First-principles data

Within r²SCAN+rVV10, C2Y3 (P-3m1) is found to have a field gradient Vzz (C) of 0.64 ×10²¹ V/m² and a field gradient's asymmetry (C) of 0.00.
Within r²SCAN, Hf6PSn2 (P-62m) is found to have a field gradient Vzz (Sn) of 8.08 ×10²¹ V/m², a field gradient's asymmetry (Sn) of 0.00, a field gradient Vzz (P) of -2.46 ×10²¹ V/m² and a field gradient's asymmetry (P) of 0.00.
NiPt2 (Immm) was studied in r²SCAN, where its field gradient Vzz (Ni) equals 3.71 ×10²¹ V/m², its field gradient's asymmetry (Ni) equals 0.59, its quadrupole coupling size (Ni) equals 14.5 MHz and its highest NQR line (Ni) equals 7.67 MHz.
H4O9P2V (P4/ncc) was studied in r²SCAN+U, where its field gradient Vzz (V) equals 5.15 ×10²¹ V/m², its field gradient's asymmetry (V) equals 0.00, its quadrupole coupling size (V) equals 6.47 MHz, its highest NQR line (V) equals 1.39 MHz, its field gradient Vzz (H) equals 3.69 ×10²¹ V/m² and its field gradient's asymmetry (H) equals 0.08.
Within r²SCAN, AgMg6Sn (P4/mmm) is found to have a field gradient Vzz (Ag) of -1.89 ×10²¹ V/m², a field gradient's asymmetry (Ag) of 0.00, a field gradient Vzz (Sn) of 7.45 ×10²¹ V/m² and a field gradient's asymmetry (Sn) of 0.00.
Ba2Cu2F11Y (P3_2) was studied in r²SCAN+U, where its field gradient Vzz (Y) equals -8.82 ×10²¹ V/m² and its field gradient's asymmetry (Y) equals 0.26.
Cl8In2NpSr (P2/m) was studied in r²SCAN+rVV10, where its field gradient Vzz (Sr) equals -1.77 ×10²¹ V/m², its field gradient's asymmetry (Sr) equals 0.47, its quadrupole coupling size (Sr) equals 13.1 MHz, its highest NQR line (Sr) equals 2.14 MHz, its field gradient Vzz (In) equals 1.13 ×10²¹ V/m² and its field gradient's asymmetry (In) equals 0.20.
Within r²SCAN+rVV10, F4RaSn (P4/nmm) is found to have a field gradient Vzz (Ra) of 0.96 ×10²¹ V/m², a field gradient's asymmetry (Ra) of 0.00, a field gradient Vzz (Sn) of -25.0 ×10²¹ V/m² and a field gradient's asymmetry (Sn) of 0.00.
C4H14Cl4HgN2 (P2_1/c) was studied in r²SCAN+rVV10, where its field gradient Vzz (N) equals 1.36 ×10²¹ V/m², its field gradient's asymmetry (N) equals 0.33, its quadrupole coupling size (N) equals 0.673 MHz and its highest NQR line (N) equals 0.560 MHz.
GaPd4Pt3 (C2/m) was studied in r²SCAN, where its field gradient Vzz (Ga) equals 1.71 ×10²¹ V/m², its field gradient's asymmetry (Ga) equals 0.45, its quadrupole coupling size (Ga) equals 7.07 MHz and its highest NQR line (Ga) equals 3.65 MHz.
Hf4PdAu (P4/mmm) was studied in r²SCAN, where its field gradient Vzz (Pd) equals -6.55 ×10²¹ V/m², its field gradient's asymmetry (Pd) equals 0.00, its quadrupole coupling size (Pd) equals 105 MHz and its highest NQR line (Pd) equals 31.4 MHz.
C2PSbZr4 (P-6m2) was studied in r²SCAN, where its field gradient Vzz (C) equals 0.16 ×10²¹ V/m², its field gradient's asymmetry (C) equals 0.00, its field gradient Vzz (Sb) equals -25.0 ×10²¹ V/m², its field gradient's asymmetry (Sb) equals 0.00, its quadrupole coupling size (Sb) equals 328 MHz and its highest NQR line (Sb) equals 98.5 MHz.
Within r²SCAN, BGa3Hf5 (P6_3/mcm) is found to have a field gradient Vzz (Ga) of 5.47 ×10²¹ V/m², a field gradient's asymmetry (Ga) of 0.62, a quadrupole coupling size (Ga) of 22.6 MHz, a highest NQR line (Ga) of 12.0 MHz, a field gradient Vzz (B) of 0.79 ×10²¹ V/m² and a field gradient's asymmetry (B) of 0.00.
Within r²SCAN, CsB3H8 (caesium octahydrotriborate) (Cmcm) is found to have a field gradient Vzz (Cs) of 0.96 ×10²¹ V/m², a field gradient's asymmetry (Cs) of 0.13, a quadrupole coupling size (Cs) of 0.080 MHz and a highest NQR line (Cs) of 0.017 MHz.
C12H16O2 (P21/c) was studied in r²SCAN+rVV10, where its field gradient Vzz (O) equals -16.6 ×10²¹ V/m², its field gradient's asymmetry (O) equals 0.27, its quadrupole coupling size (O) equals 10.3 MHz and its highest NQR line (O) equals 3.05 MHz.
Within r²SCAN, Ga4PdRuY2 (Amm2) is found to have a field gradient Vzz (Ru) of -2.43 ×10²¹ V/m², a field gradient's asymmetry (Ru) of 0.14, a quadrupole coupling size (Ru) of 27.1 MHz, a highest NQR line (Ru) of 8.08 MHz, a field gradient Vzz (Pd) of 6.69 ×10²¹ V/m² and a field gradient's asymmetry (Pd) of 0.64.
CaMn3(CO3)4 (R32) was studied in r²SCAN+U, where its field gradient Vzz (Ca) equals -1.66 ×10²¹ V/m², its field gradient's asymmetry (Ca) equals 0.00, its quadrupole coupling size (Ca) equals 1.64 MHz, its highest NQR line (Ca) equals 0.351 MHz, its field gradient Vzz (Mn) equals -1.35 ×10²¹ V/m² and its field gradient's asymmetry (Mn) equals 0.03.
Within r²SCAN+U, Ba2FeLaO6 (Fm-3m) is found to have a field gradient Vzz (Ba) of 0.017 ×10²¹ V/m², a field gradient's asymmetry (Ba) of 0.00, a quadrupole coupling size (Ba) of 0.097 MHz, a highest NQR line (Ba) of 0.048 MHz, a field gradient Vzz (La) of -0.04 ×10²¹ V/m² and a field gradient's asymmetry (La) of 0.00.
Within r²SCAN, FrAm(SO4)2 (P-1) is found to have a field gradient Vzz (Fr) of 13.4 ×10²¹ V/m², a field gradient's asymmetry (Fr) of 0.29, a field gradient Vzz (S) of -2.79 ×10²¹ V/m², a field gradient's asymmetry (S) of 0.04, a quadrupole coupling size (S) of 4.68 MHz and a highest NQR line (S) of 2.34 MHz.
NRh2Ti4 (Fd-3m) was studied in r²SCAN, where its field gradient Vzz (Rh) equals 0.38 ×10²¹ V/m², its field gradient's asymmetry (Rh) equals 0.00, its field gradient Vzz (N) equals 0.42 ×10²¹ V/m², its field gradient's asymmetry (N) equals 0.00, its quadrupole coupling size (N) equals 0.207 MHz and its highest NQR line (N) equals 0.156 MHz.
Within r²SCAN+rVV10, InPRa (Pnma) is found to have a field gradient Vzz (P) of 7.73 ×10²¹ V/m² and a field gradient's asymmetry (P) of 0.28.
Al3In2PdY3 (P-62m) was studied in r²SCAN, where its field gradient Vzz (Y) equals -3.87 ×10²¹ V/m², its field gradient's asymmetry (Y) equals 0.46, its field gradient Vzz (Pd) equals -0.91 ×10²¹ V/m², its field gradient's asymmetry (Pd) equals 0.00, its quadrupole coupling size (Pd) equals 14.6 MHz and its highest NQR line (Pd) equals 4.38 MHz.
TaRu2Zn (P4/mmm) was studied in r²SCAN, where its field gradient Vzz (Ta) equals 6.04 ×10²¹ V/m², its field gradient's asymmetry (Ta) equals 0.00, its quadrupole coupling size (Ta) equals 463 MHz, its highest NQR line (Ta) equals 99.2 MHz, its field gradient Vzz (Ru) equals -6.58 ×10²¹ V/m² and its field gradient's asymmetry (Ru) equals 0.00.
Within r²SCAN, In2Mg4Sr3 (C2/m) is found to have a field gradient Vzz (In) of 13.7 ×10²¹ V/m², a field gradient's asymmetry (In) of 0.18, a quadrupole coupling size (In) of 256 MHz and a highest NQR line (In) of 42.6 MHz.
Co2GaLa2 (Immm) was studied in r²SCAN, where its field gradient Vzz (La) equals -6.25 ×10²¹ V/m², its field gradient's asymmetry (La) equals 0.23, its quadrupole coupling size (La) equals 31.1 MHz, its highest NQR line (La) equals 6.64 MHz, its field gradient Vzz (Co) equals 4.30 ×10²¹ V/m² and its field gradient's asymmetry (Co) equals 0.68.
Al4AuRhY2 (Amm2) was studied in r²SCAN, where its field gradient Vzz (Rh) equals 3.06 ×10²¹ V/m² and its field gradient's asymmetry (Rh) equals 0.04.
BaK2SnTe4 (I-42m) was studied in r²SCAN+rVV10, where its field gradient Vzz (K) equals -1.59 ×10²¹ V/m², its field gradient's asymmetry (K) equals 0.37, its quadrupole coupling size (K) equals 2.32 MHz, its highest NQR line (K) equals 1.18 MHz, its field gradient Vzz (Ba) equals -8.36 ×10²¹ V/m² and its field gradient's asymmetry (Ba) equals 0.00.
BaZnP2O7 (barium zinc diphosphate) (P-1) was studied in r²SCAN, where its field gradient Vzz (Ba) equals -7.16 ×10²¹ V/m², its field gradient's asymmetry (Ba) equals 0.75, its quadrupole coupling size (Ba) equals 40.8 MHz, its highest NQR line (Ba) equals 22.3 MHz, its field gradient Vzz (Zn) equals 5.55 ×10²¹ V/m² and its field gradient's asymmetry (Zn) equals 0.87.
Within r²SCAN+rVV10, AgBr4LiSn (Imma) is found to have a field gradient Vzz (Sn) of -2.30 ×10²¹ V/m² and a field gradient's asymmetry (Sn) of 0.08.
Pt3O4 (triplatinum tetroxide) (Pm-3n) was studied in r²SCAN, where its field gradient Vzz (O) equals -16.4 ×10²¹ V/m², its field gradient's asymmetry (O) equals 0.00, its quadrupole coupling size (O) equals 10.1 MHz and its highest NQR line (O) equals 3.04 MHz.
Within r²SCAN+rVV10, C16H12Br2N4Zn (P-1) is found to have a field gradient Vzz (Zn) of 2.81 ×10²¹ V/m², a field gradient's asymmetry (Zn) of 0.14, a quadrupole coupling size (Zn) of 8.29 MHz and a highest NQR line (Zn) of 2.48 MHz.
BaGe6Ir4 (I-42m) was studied in r²SCAN, where its field gradient Vzz (Ba) equals 16.2 ×10²¹ V/m², its field gradient's asymmetry (Ba) equals 0.00, its quadrupole coupling size (Ba) equals 92.6 MHz and its highest NQR line (Ba) equals 46.3 MHz.